Simulation summary

With DFT (PBEsol), we obtain for Sn3Ge12C (P3m1) a formation enthalpy of 0.25 eV/atom.
With PET-OMat-S (machine-learned potential), we obtain for Hf3Zr3VBi2 (P-62m) a formation enthalpy of -0.20 eV/atom.
Calculations on TiMo3Se5Te3 (Cm) with OFR2 (remark: doubtful: it includes the strain energy of another functional's geometry) yield a formation enthalpy of -0.61 eV/atom.
With TM, we obtain for Sr6Al2O (Fm-3m) a formation enthalpy of -0.61 eV/atom.
With MS-B86bl, we obtain for Lu4ScTl5 (P4/mmm) (remark: doubtful: it includes the strain energy of another functional's geometry) a formation enthalpy of -0.35 eV/atom.
Calculations on ordered Ta0.25Nb0.75As0.25P0.75 (Cm) with TPSS (remark: doubtful: it includes the strain energy of another functional's geometry) yield a formation enthalpy of -0.93 eV/atom.
Calculations on C4H7I2NS2 (Cc) with WC (remark: doubtful: it includes the strain energy of another functional's geometry) yield a formation enthalpy of -0.18 eV/atom.
Calculations on ordered Mg0.5Zn0.5S0.5Se0.5 (R3m) with DFT (r2SCAN) (remark: doubtful: it includes the strain energy of another functional's geometry) yield a formation enthalpy of -1.24 eV/atom.
With MACE-MPA-0 (machine-learned potential), we obtain for YPd5Se (P4/mmm) a formation enthalpy of -0.60 eV/atom.
With rSCAN, we obtain for RbPbAs (P63mc) (remark: doubtful: it includes the strain energy of another functional's geometry) a formation enthalpy of -0.45 eV/atom.
Calculations on Mo2Nb2CN (P3m1) with OFR2 yield a formation enthalpy of -0.48 eV/atom.
With WC, we obtain for Au4Ga3Bi3 (P3m1) (remark: doubtful: it includes the strain energy of another functional's geometry) a formation enthalpy of -0.13 eV/atom.